DFT results

We ran r2SCAN meta-GGA on orthorhombic CdMgS₂ (Pmmn) and found that its lattice parameter a is 3.774 angstrom, its cell length b is 5.330 angstrom and its unit cell dimension c is 7.572 angstrom.

We ran PET-OMAD-S+D3(BJ) (machine-learned potential) on a two-dimensional structure of monoclinic antimony selenide (P2₁/c) (1 layer thick) (remark: doubtful: it relaxed to a cell whose proportions differ from the given one's by over 8%) and found that its cleavage energy E_cl is 0.82 J/m^2.

When monoclinic CoFeNi₃Pt₄ (Cm) is calculated with DFT (PBEsol), the E_form is -0.12 eV/atom.

We ran HSE06 hybrid DFT on a Zn-for-Co substitution in trigonal Co₂In₃ (P3̄m1) (1 of 12 replaced) (remark: doubtful: it includes the strain energy of another functional's geometry) and found that its substitution energy E_sub is -1.24 eV.